We ran PBE on the (100) surface of Sc2Ni2Sn [P4/mbm, tetragonal] (3.6 Å film) and found that its near-Fermi-level density of states (DOS, window half-width ≈ 0.2 eV) is 0.762 states/eV per atom. When D023-ZrGa3 [I4/mmm] is calculated with r2SCAN, the near-Fermi-level density of states (DOS, window half-width ≈ 0.2 eV) is 0.235 states/eV per atom. We ran WC on Cu [Fm-3m] and found that its near-Fermi-level density of states (DOS, window half-width ≈ 0.2 eV) is 0.295 states/eV per atom and its average Fermi velocity is 11.02 10⁵ m/s. When TiNbCu2 [P2/m, monoclinic] is calculated with LDA, the near-Fermi-level density of states (DOS, window half-width ≈ 0.2 eV) is 0.822 states/eV per atom. When silver indium ditelluride (AgInTe2) [R3m, rhombohedral] is calculated with PBEsol, the near-Fermi-level density of states (DOS, window half-width ≈ 0.2 eV) is 0.480 states/eV per atom and the average Fermi velocity is 6.235 10⁵ m/s. We ran PBE on the (010) surface of Ru2PSb [Pmn21] (19.4 Å film) and found that its near-Fermi-level density of states (DOS, window half-width ≈ 0.2 eV) is 0.703 states/eV per atom. When the (11-20) surface of TaWMo [P3m1] (11.3 Å film) is calculated with PBE, the near-Fermi-level density of states (DOS, window half-width ≈ 0.2 eV) is 0.663 states/eV per atom. When the (11-20) surface of rhombohedral elemental bismuth [R-3m, rhombohedral] (4.6 Å film) is calculated with LDA, the near-Fermi-level density of states (DOS, window half-width ≈ 0.2 eV) is 0.349 states/eV per atom. We ran PBE+D2 on δ-Al3Ni2 [P-3m1, trigonal] and found that its near-Fermi-level density of states (DOS, window half-width ≈ 0.2 eV) is 0.266 states/eV per atom. We ran PBEsol on the (11-20) surface of Si2CGe [P3m1, trigonal] (5.1 Å film) and found that its near-Fermi-level density of states (DOS, window half-width ≈ 0.2 eV) is 0.432 states/eV per atom. We ran r2SCAN on the (10-10) surface of Al2NP [R-3m, rhombohedral] (5.5 Å film) (remark: doubtful: the k-mesh, or the interpolation on it, may be too coarse) and found that its near-Fermi-level density of states (DOS, window half-width ≈ 0.2 eV) is 0.209 states/eV per atom. When the (11-20) surface of scandium monophosphide (ScP) [P6_3/mmc, hexagonal] (9.2 Å film) is calculated with r2SCAN, the near-Fermi-level density of states (DOS, window half-width ≈ 0.2 eV) is 0.188 states/eV per atom.